Calculated properties

At the DFT (r2SCAN) level, the (001) surface of FeB-type LaSi (Pnma) (ending in LaSi over LaSi) shows an outward displacement of the outermost Si atoms relative to the slab centre of -0.39 Å and an outward displacement of the outermost La atoms relative to the slab centre of -0.01 Å.
At the DFT (r2SCAN) level, CaPt₃P (100) (P4/nmm) (outermost layer a half-occupied layer of CaPtP, subsurface 2 Pt) shows an outward displacement of the outermost P atoms relative to the slab centre of -0.05 Å, an outward displacement of the outermost Ca atoms relative to the slab centre of -0.12 Å and an outward displacement of the outermost Pt atoms relative to the slab centre of -0.04 Å.